Simulation summary

Formula & Symmetry & Theory & Remark & Result & measured \\
\hline
NdB3O6 & C2/c & HSE & 4f levels left out & computed minimum vertical gap between the valence and conduction bands 7.47 eV; computed band-gap energy (incl. SOC) 7.38 eV & - \\
ZrTeS & P3m1 & HSE & - & computed minimum vertical gap between the valence and conduction bands 0.85 eV & - \\
α-AgSbS2 & C2/c & HSE & - & computed minimum vertical gap between the valence and conduction bands 2.14 eV & band gap 1.7 eV (miargyrite) \\
Bi2MgS4 & Fd-3m & HSE & - & computed minimum vertical gap between the valence and conduction bands 2.87 eV; computed band-gap energy (incl. SOC) 1.78 eV & - \\